Computed values

Compound  Symmetry  Case  Method  Surface energy per unit area [J m-2]
BiCuW2O8  P-1  (101) surface, ending in O over O and O  r2SCAN  0.43
Ti2Pt2AlSb  #122  (001) surface, top layer a half-occupied layer of Pt, then Ti2AlSb  r2SCAN  2.11
Fe2CoGa  F-43m  (110) surface, ending in Fe2CoGa over Fe2CoGa  r2SCAN  1.95
MgPd5Te  #123  (100) surface, top layer a half-occupied layer of MgPd2, then Pd3Te  r2SCAN  1.26
K3SbSe3  #198  (110) surface, top layer Se, then K  r²SCAN+rVV10  0.32
NiGa2Se4  #164  (0001) surface, top layer Se, then Ga  r²SCAN+rVV10  0.13
Cu(BF4)2  #12  (100) surface, top layer F, then B, F and 2 F  r²SCAN+rVV10  0.17
Ti5NbC5  #12  (001) surface, top layer a half-occupied layer of Ti, then TiC  r2SCAN  2.69
LuFe2Si2  #139  (001) surface, top layer a half-occupied layer of Lu, then Si  r2SCAN  2.22
ScZrN2  #123  (100) surface, top layer a half-occupied layer of ZrN, then ScN  r2SCAN  2.29
Ni2Pd5  #139  (101) surface, top layer a half-occupied layer of Pd, then Pd and Ni  r2SCAN  1.83
LiMnPO4  #63  (010) surface, top layer a half-occupied layer of O, then Li  r²SCAN+U  0.75